Formula	Space group	Case	Theory	Result
zinc-blende GeSi	-	point defect Zn$_{i}$	HSE	Zn–Si nearest-neighbour bond length for charge +2 2.50 angstrom; Zn–Si nearest-neighbour bond length for charge +1 2.48 angstrom
GeSi$_{3}$	P$\bar{4}$m2	point defect Zn$_{i}$, an ordered alloy	DD-RSH-CAM	Zn–Si nearest-neighbour bond length for charge +2 2.50 angstrom; Zn–Si nearest-neighbour bond length for charge +1 2.47 angstrom; Zn–Si nearest-neighbour bond length for charge 0 2.46 angstrom